First-principles data

Q: What does LAK on r²SCAN geometries give for an O atom (bonded to 2 In, 1 Ga and 1 Zn at 1.90 to 2.17 Å) in amorphous 2:1:3 indium-gallium-zinc oxide (pristine, quenched model 2) (remark: such values missed their lab check; a learned potential made the glass)?
A: The quadrupole coupling C_Q of ¹⁷O is -1.28 MHz.

Task: estimate the r2SCAN result for a Ga atom (bonded to 4 O; 2.24 Å from the defect) at interstitial H (charge -1; as a hydroxyl; nearest metals Zn at 2.2 Å, Ga at 2.2 Å, Ga at 2.6 Å, Zn at 2.8 Å and In at 3.1 Å) in amorphous InGaZnO4 (remark: not checked against measurements; a learned potential made the glass; metals trap two of the electrons, and in HSE06 such forms are almost never as stable as charge +1; includes a lasting rearrangement of the glass; without the cell's charged background, about 0.2 eV higher per unit of positive charge; with the core hole its sign may differ).
Answer: initial-state Ga 1s binding-energy shift (relative to its element's mean in the defect-free film) 0.10 eV and initial-state Ga 1s binding-energy shift (relative to the same atom without the defect) 0.01 eV

Q: What does LAK on r²SCAN geometries give for InGaZnO4 (R3m) containing 1.4×10²¹ cm⁻³ of Ti_Ga defects (11.1% of Ga sites) (crystal with separate Ga and Zn layers, neutral dopants in a periodic supercell, undoped r2SCAN lattice parameters, without SOC) (remark: the same calculation in HSE06 missed its lab check)?
A: The theoretical change in the band gap on doping (between the host-like band edges) is 0.155 eV.

Q: What does ωB97X-D3(BJ) give for gaseous TaO2(OH)⁻ (doublet, anion of: hydroxodioxotantalum)?
A: The Hirshfeld charge on the Ta atom is 0.38 e, the Hirshfeld charge on each lone O on the central Ta is -0.56 e, the Hirshfeld charge on the hydroxo ligand is -0.27 e, the Hirshfeld spin population on the Ta atom is 0.98, the Hirshfeld spin population on each lone O on the central Ta is 0 and the Hirshfeld spin population on the hydroxo ligand is 0.02.

Task: estimate the PBE0-D3(BJ)//ωB97X-D3(BJ) result for the gas-phase dissociative electron attachment e⁻ + Se(iPr)Cl → SeCl⁻ + iPr (remark: not checked against measurements).
Answer: thermochemical threshold energy at 0 K 0.13 eV

Task: estimate the ωB97M-V/SMD//B3LYP-D4 result for the reaction of the HF2⁻ anion with SiF3–SnH3 (model compound for SiGeSn) that cleaves the Si–Sn linkage in water (microsolvated by 3 extra waters, 1 mol/L etchant, associative route, not the most favorable path found) (remark: this method missed its lab check; rough, as a constrained structure stands in for a saddle).
Answer: Gibbs energy barrier at 25 °C (largest rise from the reactants or any minimum reached first) 24.8 kJ/mol

Task: estimate the PBE0-D3(BJ) result for the gas-phase reaction [Mg(nPr)2]2 → 2 Mg(nPr)2 (remark: not checked against measurements).
Answer: dissociation enthalpy at 298 K 124.3 kJ/mol and reaction entropy at 298 K and 1 bar 201 J/(mol K)

Task: estimate the HSE06 on r²SCAN geometries result for an O atom (bonded to 1 In and 2 Ga; 2.92 Å from the defect) at an O vacancy (charge 0; the missing O was bonded to 3 In and 1 Zn; nearest metals Zn at 1.8 Å, In at 1.9 Å, In at 2.1 Å, In at 2.2 Å and In at 3.6 Å) in amorphous 2:1:1 indium-gallium-zinc oxide (remark: such values missed their lab check; a learned potential made the glass; includes a lasting rearrangement of the glass).
Answer: quadrupole coupling C_Q of ¹⁷O 5.19 MHz

Task: estimate the r²SCAN+rVV10 result for an isolated slab with 5 metal-atom layers built from bulk ferroelectric Pca21 ZrO2 in the (111) orientation (polar c axis, 4 NH substituting for O per face in a 46 Å² surface cell) (remark: not checked against measurements).
Answer: effective coordination number in cation layer 1 (counted from the polarization's positive face) 5.5, effective coordination number in cation layer 2 (counted from the polarization's positive face) 6.7, effective coordination number in cation layer 3 (counted from the polarization's positive face) 6.6, effective coordination number in cation layer 4 (counted from the polarization's positive face) 6.6 and effective coordination number in cation layer 5 (counted from the polarization's positive face) 5.9

Task: estimate the r2SCAN result for diffusion of the pair of substitutional Cu and a vacancy on N sites along the Σ3 (112)[1-10] symmetric tilt grain boundary in rock-salt TiN (remark: not checked against measurements).
Answer: migration barrier (along [1-10]) 2.68 eV

Q: What does rev-vdW-DF2 give for BMe3 adsorbed on bare cubic TaN(100), distorted (coverage 0.65 per nm², intact) (remark: the same calculation in r2SCAN+rVV10 missed its lab check; the thin slab distorts; the surface is metastable, as it has a lower form)?
A: The adsorption energy (negative if bound) is -1.14 eV.

Task: estimate the PBE0-D3(BJ)/SMD//B3LYP-D4 result for SiF(SiH3)3 + H2O2 → HF + Si(OOH)(SiH3)3 (in water) (undissociated species, c = 1 mol/L, pure H2O as implicit solvent only) (remark: checked against only a few measurements; the continuum hydrates HF too weakly).
Answer: Gibbs energy of reaction at 25 °C 44.2 kJ/mol

Task: estimate the PBE0-D3(BJ)//ωB97X-D3(BJ) result for the gas-phase dissociative electron attachment e⁻ + Hacnac → acnac⁻ + H (parent molecule: 4-methylamino-3-penten-2-one, acnac: the neutral radical of the 4-methylamino-3-penten-2-onato ligand) (remark: not checked against measurements).
Answer: thermochemical threshold energy at 0 K 1.79 eV

Task: estimate the r²SCAN+rVV10 result for 3-layer MoSe2 with AbA BcB CaC stacking (bottom-up stacking notation, uppercase anions, clamped-ion calculation with symmetric dual-gate doping and 300 K carriers, vacuum potentials extrapolated to the plane halfway between the outermost atoms and taken as top minus bottom) (remark: this method missed its lab check).
Answer: electrostatic potential step with 3×10¹³ holes per cm² -45.0 mV, electrostatic potential step with 1×10¹³ holes per cm² -77.0 mV, electrostatic potential step with 0.3×10¹³ holes per cm² -91.6 mV, electrostatic potential step with no carriers -98.4 mV, electrostatic potential step with 0.3×10¹³ electrons per cm² -85.2 mV and electrostatic potential step with 1×10¹³ electrons per cm² -60.0 mV

Q: What does transition-state theory on CCSD(T)//PBE0-D3(BJ) give for the gas-phase reaction ZnMe(iPr) → ZnHMe + propene (remark: not checked against measurements)?
A: The log10 of the high-pressure rate constant in s⁻¹ (200 °C) is -8.1, the log10 of the high-pressure rate constant in s⁻¹ (300 °C) is -4.3 and the log10 of the high-pressure rate constant in s⁻¹ (400 °C) is -1.7.

Task: estimate the r2SCAN result for Ba-doped, O-deficient tetragonal ZrO2 (P42/nmc) with Ba on 3.12% of cation sites and compensating vacancies on 1.56% of O sites (ε_xx = ε_yy = -3% referred to the polar phase's (001) plane, this phase's own lowest-energy orientation, one SQS realization, Zr31BaO63) (remark: the same calculation in r2SCAN+rVV10 missed its lab check; functionals disagree widely).
Answer: mean static permittivity (at fixed strain) 69.9, static permittivity normal to the film (at fixed strain, with its fourfold axis along the film's normal) 20.6, lowest principal static permittivity (at fixed strain) 20.4, middle principal static permittivity (at fixed strain) 68.0 and highest principal static permittivity (at fixed strain) 121.3